First-principles data

Ag2 Cu1 Sn1 (1 0 0) surface (Pmn2₁, No. 31), slab thickness = 4.6 Å / PET-OMat-S (machine-learned potential) / E_surf 0.61 J m-2
orthorhombic tridymite (silica) (C222₁, No. 20), (1 1 0) surface plane, slab thickness = 4.4 Å / PBE / E_surf 0.53 J m-2 [lab value: SiO2 (phase not stated): mean surface energy 0.307 J/m² (silica)]
CuPt-ordered In₂AsSb (11-20) surface (R3m, No. 160), slab thickness = 8.9 Å / PBEsol / E_surf 0.44 J m-2
Hf1 Ti2 (1 0 0) surface (C2/m, No. 12), slab thickness = 10.6 Å / PET-OMat-S (machine-learned potential) / E_surf 1.84 J m-2
Al1 In1 N2 (11-20) surface (R3m, No. 160), slab thickness = 6.6 Å / PET-OMAD-S (machine-learned potential) / E_surf 1.53 J m-2
rutile GeO2 (P42/mnm), (001) surface, 5.8 Å film / PBEsol+D3(BJ) (remark: doubtful: it includes the strain energy of another functional's geometry) / E_surf 1.70 J m-2
NaCl-type yttrium antimonide (0 0 1) surface, slab thickness = 9.2 Å / PBEsol / E_surf 0.65 J m-2
B20 PtAl (1 1 0) surface (P2₁3, No. 198), slab thickness = 6.9 Å / MEAM (force field) / E_surf 1.62 J m-2
RuCuBC (Amm2), (010) surface, 7.0 Å film / r²SCAN (remark: doubtful: it includes the strain energy of another functional's geometry) / E_surf 1.80 J m-2
PtSn4 (Ccce), (110) surface, 8.4 Å film / r²SCAN (remark: doubtful: it includes the strain energy of another functional's geometry) / E_surf 0.58 J m-2
monoclinic hafnium oxide (0 1 0) surface, slab thickness = 5.2 Å / PBE / E_surf 2.40 J m-2
Cs3CoF6 (Fm-3m), (110) surface, 6.8 Å film / PBE (remark: not the ground state; doubtful: the cells may differ in a second way, such as a distortion that only some of them made, so their differences needn't come from the stated change) / E_surf 0.13 J m-2
lithium aluminate (LiAlO₂) (P4₁2₁2, No. 92), (0 0 1) surface plane, slab thickness = 7.9 Å / PBE / E_surf 1.58 J m-2
SnGeSiN4 (P21/m), (100) surface, 14.2 Å film / PET-OMat-S (machine-learned potential) / E_surf 1.64 J m-2
Cd2 I1 P1 (11-20) surface (R3m, No. 160), slab thickness = 4.3 Å / PBE (remark: doubtful: it includes the strain energy of another functional's geometry) / E_surf 0.15 J m-2
Co1 Fe3 Ni2 (0 1 0) surface (C2/m, No. 12), slab thickness = 5.4 Å / SevenNet-0 (machine-learned potential) / E_surf 2.07 J m-2
Hf2 Ta3 (1 1 0) surface (C2/m, No. 12), slab thickness = 8.8 Å / MACE-MPA-0 (machine-learned potential) / E_surf 2.16 J m-2
fluorite-type LaH2 (Fm-3m), (311) surface, 10.1 Å film / RPBE (remark: doubtful: it includes the strain energy of another functional's geometry) / E_surf 1.09 J m-2
bismuth oxyselenide (Bi₂O₂Se) (I4/mmm, No. 139), (1 0 1) surface plane, slab thickness = 7.3 Å / SevenNet-0 (machine-learned potential) / E_surf 0.35 J m-2
niobium diarsenide (NbAs₂) (C2/m, No. 12), (1 0 0) surface plane, slab thickness = 16.3 Å / PET-MAD-S 1.6 (machine-learned potential) / E_surf 1.49 J m-2
Ga1 Ru3 (0001) surface (P6₃/mmc, No. 194), slab thickness = 6.5 Å / LDA (remark: doubtful: it includes the strain energy of another functional's geometry) / E_surf 2.12 J m-2
Cr2 Ni1 Te4 (0 0 1) surface (C2/m, No. 12), slab thickness = 17.9 Å / r²SCAN (remark: doubtful: it includes the strain energy of another functional's geometry) / E_surf 0.91 J m-2
Hf1 Rh3 (1 1 1) surface (Pm-3m, No. 221), slab thickness = 9.0 Å / PET-OMat-S (machine-learned potential) / E_surf 1.93 J m-2
rock-salt strontium sulfide (1 1 0) surface, slab thickness = 12.8 Å / LDA / E_surf 1.09 J m-2